* hydrogen-terminated Ge(111) surface, neutral Te atom on Ge's site, cell cross-section 1.25 nm² parallel to the surface: rev-vdW-DF2//r²SCAN+rVV10 (remark: r2SCAN+rVV10 missed its lab check) segregation energy from the eighth atomic layer to the top atomic layer (negative if favourable) 0.85 eV, segregation energy from the eighth atomic layer to the fourth atomic layer (negative if favourable) 0.03 eV, segregation energy from the eighth atomic layer to the top atomic layer, with that site's H gone to the gas as ½ H2 (negative if favourable) -1.61 eV